DFT results

HSE06 (partly with r2SCAN force constants) + T-matrix and Boltzmann transport run on 4H-SiC (P63mc), S on C's site, 4H polytype, hexagonal (h) C site, charge +2, no free-carrier scattering, averaged over directions (remark: the same calculation in r2SCAN missed its lab check on dopants that give free carriers; the defect's scattering is probably a little low) finished: κL at room temperature with 1 × 10¹⁷ defects/cm³ = 471 W/(m·K), 300 K lattice thermal conductivity at a defect density of 1E18 cm-3 = 466 W/(m·K), kL (300 K, defect conc. 1e19 cm⁻³) = 429 W/(m·K), lattice heat conductivity for 1 × 10²⁰ defects per cubic centimetre at room temperature = 303 W/(m·K), κph (T = 300 K, n_def = 1 × 10²¹ cm⁻³) = 153 W/(m·K)